Q: What does r2SCAN+U give for a neutral O vacancy defect in monoclinic Ba2Ti6O13 [C2/m] (Wyckoff 4i, x = 0.13, y = 0, z = 0.62, oxygen-rich growth)?
A: The formation energy is 5.95 eV.

Q: What does r2SCAN give for a neutral O vacancy in Ba3YIr2O9 [P63/mmc] (site 6h at 0.51 0.02 0.25, O-rich)?
A: The formation energy is 3.27 eV.

Q: What does r2SCAN give for a neutral Ir vacancy defect in ullmannite-type IrSbS (iridium-rich environment)?
A: The formation energy is 3.60 eV.

Task: estimate the r2SCAN result for a neutral O vacancy defect in triclinic ordered Ga1.75Al0.25O3 [P-1] (Wyckoff 2i, x = 0.12, y = 0.88, z = 0.62, oxygen-rich growth).
Answer: formation energy 4.29 eV

Task: estimate the r2SCAN result for a neutral N vacancy defect in tetragonal CaGaN [P4/nmm] (nitrogen-rich environment).
Answer: formation energy 1.42 eV

Task: estimate the r2SCAN result for a neutral N vacancy defect in triclinic Ba5Ti2N6 [P-1] (Wyckoff 2i, x = 0.24, y = 0.66, z = 0.15, nitrogen-rich growth).
Answer: formation energy 3.32 eV

Task: estimate the r2SCAN result for a neutral Cs vacancy defect in triclinic CsHIF7 [P-1] (cesium-rich environment).
Answer: formation energy 6.93 eV

Task: estimate the r2SCAN result for a neutral O vacancy defect in bilayer ruthenate Ca3Ru2O7 (8b position, fractional coordinates (0.12, 0.45, 0.85), oxygen-rich conditions).
Answer: formation energy 3.94 eV

Q: What does r2SCAN give for a neutral Si vacancy defect in orthorhombic ordered TiGe0.25Si1.75 [I212121] (8d site (0.16, 0.25, 0.62), Si-rich conditions)?
A: The formation energy is 2.29 eV.

Q: What does r2SCAN give for a neutral Ba vacancy defect in monoclinic Ba2Pd2Al3 [C2/m] (barium-rich environment)?
A: The formation energy is 1.29 eV.

Q: What does r2SCAN give for a neutral Pr vacancy defect in tetragonal PrCu4Al8 [I4/mmm] (praseodymium-rich environment)?
A: The formation energy is 2.61 eV.

Q: What does r2SCAN give for a neutral Ru vacancy defect in pyrite-type RuO2 (ruthenium-rich environment)?
A: The formation energy is 4.30 eV.

Task: estimate the r2SCAN result for a neutral Sc vacancy defect in monoclinic ordered Sc0.125Al0.875N [Cm] (scandium-rich environment).
Answer: formation energy 9.19 eV

Q: What does r2SCAN+rVV10 give for a neutral H vacancy defect in monoclinic C20H12CuN2O4 [C2/c] (Wyckoff position 8f (0.16, 0.19, 0.4), in the H-rich limit)?
A: The formation energy is 2.52 eV.

Q: What does r2SCAN give for a neutral P vacancy defect in α-P3N5 [C2/c] (Wyckoff position 8f (0.13, 0.2, 0.06), in the P-rich limit)?
A: The formation energy is 7.11 eV.

Task: estimate the r2SCAN result for a neutral Hf vacancy defect in triclinic ordered Hf0.875Ti0.125O2 [P1] (1a position, fractional coordinates 0.97, 0.99, 0.49, hafnium-rich environment).
Answer: formation energy 15.07 eV